formula & space group & case & observed & functional & remark & result \\
\hline
AlCuYCa & F$\bar{4}$3m & - & - & HSEsol & without LO-TO splitting & top zone-centre optical mode 250 1/cm \\
Zn$_{2}$NiSi & I4/mmm & - & - & PBEsol+DMFT & - & largest persistent d-electron local moment in the paramagnet 0.066 μB; maximum equal-time d-shell moment 0.931 μB; quasiparticle mass enhancement factor m*/m$_{b}$ 1.129 \\
La$_{3}$Te$_{2}$S & P$\bar{3}$m1 & pressurized to 2 GPa & - & PET-OMat-S (machine-learned potential) & - & mean atomic volume 30.0 Å^3/atom \\
Pb$_{2}$SnSiO$_{8}$ & C2/m & - & - & PET-OMat-S (machine-learned potential) & - & mean atomic volume 12.3 Å^3/atom \\
PbSi$_{7}$ & Cm & - & - & HSE06 hybrid DFT & - & calculated minimum vertical band gap 0.737 eV \\
CsK3Se2 & P-4m2 & - & - & r2SCAN meta-GGA & without LO-TO splitting & top zone-centre optical mode 136 1/cm \\
gamma-Nb$_{4}$N$_{3}$ & - & - & NbN0.75 (alloy): resistivity 109 μΩ cm (300 K) & r2SCAN meta-GGA & doubtful & phonon contribution to the basal-plane electrical resistivity at 300 K 33.78 μΩ cm; ρ$_{ph}$(300 K) along c 42.05 μΩ cm; λ 0.899; conduction-electron mean free path at 300 K 3.347 nm \\
Ag2ZnPbTe4 & I-42m & - & - & r2SCAN+SOC & - & calculated E$_{gap}$ 0.00 eV \\
Rb2AuBr & Fm-3m & - & - & PET-MAD-S 1.6 (machine-learned potential) & - & longitudinal acoustic velocity (polycrystalline average) 3.061 km s⁻¹; transverse sound velocity v$_{t}$ of the polycrystalline aggregate 1.890 km s⁻¹; Debye temperature Θ$_{D}$ from the average sound velocity 188.4 K \\
AcSCl & F-43m & -0.5% biaxial strain in the (111) plane & - & r2SCAN meta-GGA & without LO-TO splitting & top zone-centre optical mode 223 1/cm \\
Ir2CuAl4 & R-3m & - & - & r2SCAN meta-GGA & - & wavenumber of the lowest-lying optical phonon at the Brillouin zone centre (negative if imaginary) 74.81 1/cm \\
GaPdRuHf & I$\bar{4}$m2 & - & - & PET-OMat-S (machine-learned potential) & - & wavenumber of the lowest-lying optical phonon at the Brillouin zone centre (negative if imaginary) 123.3 1/cm \\